DFT results

compound & symmetry & theory & band-gap ZPR with r2SCAN phonons [meV] & ΔE$_{g}$(300 K) vs. the clamped-nuclei gap (r²SCAN phonons) [meV] & temperature derivative of the energy gap at T ≈ 300 K, with r²SCAN phonons [meV/K] \\
\hline
calcium beryllium phosphide (CaBe$_{2}$P$_{2}$) & P$\bar{3}$m1, No. 164 & r2SCAN's harmonic phonons, and in part a learned potential's expansion of a structure that it relaxed and DFT didn't & -76 & -91 & -0.119 \\